Calculated properties

compound; space group; case; functional; remark; result
Fe13Ni; Amm2; -; DFT (r2SCAN); doubtful: it relaxed to a cell whose proportions differ from the given one's by over 8%; atomic volume 12 A^3/atom
Ba2Zn7Tl; P-4m2; -; PET-OMat-S (machine-learned potential); -; "stiffness matrix element C44 18.97 GPa; Voigt-Reuss-Hill Poisson ratio ν_VRH 0.363; polycrystalline longitudinal elastic wave velocity vl 2.775 km s⁻¹; polycrystalline transverse sound velocity 1.285 km s⁻¹; ΘD (elastic) 149.2 K"
MoWSe6; P4mm; -; WC; doubtful: it includes the strain energy of another functional's geometry; E_f 0.2 eV atom⁻¹
ScCu2O4; I41/a; lattice fixed to that of GdCu2O4; DFT-PBEsol; -; compression modulus 99 GPa
Ga5NAs3Sb; R3m; -; PET-OMat-S (machine-learned potential); -; "arithmetic mean of the Voigt and Reuss shear moduli 17.27 GPa; VRH Young's modulus 47.17 GPa; stiffness matrix element C11 72.91 GPa; stiffness matrix element C12 60.02 GPa; stiffness matrix element C13 34.28 GPa; stiffness matrix element C33 128.3 GPa"
SrPd2GaAl; I-4m2; -; r2SCAN+rVV10; doubtful: it includes the strain energy of another functional's geometry; E_f -0.7 eV atom⁻¹
Hf3Ta2RuN6; P3m1; -; SevenNet-l3i5 (machine-learned potential); without LO-TO splitting; ω_max(Γ) 737 cm⁻¹
Co2Cu2Ni3; R3m; -; PBEsol+DMFT; -; "long-time d-shell moment in the paramagnet (maximum over sites) 0.958 μ_B; maximum instantaneous local moment of a d shell 1.665 μ_B; mass enhancement factor 2.303"